First-principles data

When Mg2Sc6N in #225 is calculated with HSE06, the DOS near E_F (about ±0.2 eV) is 0.550 states/eV per atom. When La2Ni2GeSi in #187 is calculated with HSE06, the DOS near E_F (about ±0.2 eV) is 0.582 states/eV per atom. When W2Rh3Zn in P4/mmm is calculated with PBEsol, the DOS near E_F (about ±0.2 eV) is 0.534 states/eV per atom, the Hill shear modulus is 136.0 GPa, the isotropic Young's modulus in the Voigt–Reuss–Hill (VRH) scheme is 348.7 GPa, the C11 is 518.0 GPa, the C12 is 110.4 GPa and the C13 is 199.2 GPa. We ran vdW-DF2 on Hf3Ti3GeSi2 (10-10) in #189 (18.1 Å thin film) and found that its DOS near E_F (about ±0.2 eV) is 0.821 states/eV per atom. When TiCo3 (0001) in #166 (12.3 Å thin film) is calculated with BEEF-vdW (remark: doubtful), the DOS near E_F (about ±0.2 eV) is 1.216 states/eV per atom, the spin polarisation near the Fermi level is -66.32 % and the maximum atom-resolved spin moment is 1.333 μ_B. We ran r²SCAN+SOC on TiTaNbMo6 (110) in #42 (8.6 Å thin film) and found that its DOS near E_F (about ±0.2 eV) is 0.806 states/eV per atom. When Hf3PtAl3Ge2 (10-10) in #189 (17.6 Å thin film) is calculated with r²SCAN+SOC, the DOS near E_F (about ±0.2 eV) is 0.486 states/eV per atom. When the (11-20) surface of BaRh2In in R-3m (6.9 Å film) is calculated with r²SCAN+SOC, the DOS near E_F (about ±0.2 eV) is 0.582 states/eV per atom. When SrAu2Sn2 (100) in #11 (9.5 Å thin film) is calculated with HSE06 (remark: doubtful), the DOS near E_F (about ±0.2 eV) is 0.460 states/eV per atom. When the (11-20) surface of Sc4PtNi3 in R-3m (11.2 Å film) is calculated with HSE12s, the DOS near E_F (about ±0.2 eV) is 0.539 states/eV per atom. We ran HSE06 on the (001) surface of Ta6W5Al in Immm (6.8 Å film) and found that its DOS near E_F (about ±0.2 eV) is 0.607 states/eV per atom. We ran PBEsol on CoPtNi5 in R3m and found that its DOS near E_F (about ±0.2 eV) is 1.454 states/eV per atom, its spin polarisation near the Fermi level is -75.48 % and its maximum atom-resolved spin moment is 1.756 μ_B.